tantalum disilicide (TaSi2) [P6_222, no. 180], Sn_{Si} center, rich limits set by the pure elements or spontaneous vacancies, ignoring other compounds by optB86b-vdW on r²SCAN geometries (remark: not checked against measurements) => solution energy of Sn under Ta-rich conditions, relative to bulk Sn 1.00 eV, solution energy of Sn under Si-rich conditions, relative to bulk Sn 1.68 eV
reaction SiF3(SiH2F) + H2O2 → SiF3(OSiH2F) + H2O in aqueous solution, undissociated molecules at 1 mol/L in pure water, no explicit solvent by LC-ωPBE-D3(BJ)/SMD//B3LYP-D4 (remark: checked against only a few measurements) => reaction free energy at 25 °C -563.3 kJ mol⁻¹
amorphous In-Ga oxide (In:Ga = 3:1), O atom (neighbours In at 2.12 Å (which has 5 O), In at 2.21 Å (5 O), In at 2.21 Å (6 O), In at 2.23 Å (6 O); 2.67 Å from the defect) at an O vacancy (charge 0; the missing O was bonded to 4 In; nearest metals In at 1.8 Å, In at 2.0 Å, In at 2.4 Å, In at 2.6 Å and In at 3.3 Å), 1 eV broadening, energy scale calibrated to ZnO's measured peak by r²SCAN with half a core hole (remark: not checked against measurements; a learned potential made the glass; it may ionize in a larger cell) => O K-edge XANES peak height (absolute cross section, peak 1 of 2) 1.20 Mb, O K-edge XAS peak cross-section (peak 2 of 2) 1.01 Mb
perovskite-type BaZrO3 in which zinc replaces 1 of the zirconium atoms and lanthanum replaces 2 of the barium atoms in 8 formula units, lowest arrangement found, stress-free, space group P1 by r²SCAN+rVV10 (remark: not checked against measurements) => mean Zn–X distance (X = bonded atom) 2.124 Å, shortest nearest-neighbour bond length at Zn sites 2.098 Å, ECN of Zn 6, largest deviation of Zn from its ideal lattice site 0.05 Å, largest deviation of O from its ideal lattice site 0.56 Å
Ag at the coincidence boundary between Ru (0001) and WC-prototype TaN (0001) terminated by Ta, substituting on the most open Ru site, one solute atom per 1.01 nm², matched at 16:13 surface cells, rotated by 13.9°, TaN strained by 2.2% and 2.2% by DFT (r2SCAN) (remark: not checked against measurements; an idealized interface, with no sites tried inside the TaN) => E_seg relative to a substitutional site in bulk Ru (negative if bound) -0.59 eV
amorphous In-Ga-Zn-O (In:Ga:Zn = 1:4:1), Ga atom (bonded to 5 O at 1.87 to 2.09 Å), defect-free, quenched sample 5 by r²SCAN with semicore states (remark: such values missed their lab check; a learned potential made the glass) => NQCC C_Q for Ga-71 -27.6 MHz
the reaction CH3CH(CH3)OH* → CH3C(CH3)OH* + H* on Ru(0001) precovered with 11.8 F per nm², 1.02 nm² cell by rev-vdW-DF2 (remark: this method missed its lab check on clean surfaces' barriers; the barrier may be too high, as the path starts above the reactants' lowest state; the barrier may be too low, as DFT didn't follow the whole path; any barrier to entering the layer is left out) => apparent activation barrier, referenced to the gas-phase reactant -0.21 eV
scandium trialuminide (Al3Sc) [Pm-3m, no. 221], free-standing (111) slab, 0.71 nm thick,, 3 atomic layers, with 3.5 F atoms/nm² adsorbed in an ordered layer on the top face, 300 K, current along [1-21] by RPBE on rescaled r²SCAN geometries (remark: not checked against measurements; for the clean film: very sensitive to the Fermi level) => ballistic conductance normalized to the clean-film value in the same crystallographic direction 0.962